With HISS + transition-state theory with r2SCAN prefactors, we obtain for amorphous InGaZnO₄ with an O vacancy (168-atom sample no. 4) (remark: a learned potential made the glass; not checked against measurements) an Arrhenius pre-exponential of the diffusivity as log10(D0 in cm²/s), q = +2, T = 100–400 °C of -0.8.